| crystal | space group | method | remark | energy of mixing from GaSb and GaBi in the F-43m structure [meV/atom] |
|---|---|---|---|---|
| BiGa2Sb | P-4m2 | LDA | doubtful: it includes the strain energy of another functional's geometry | 6.358 |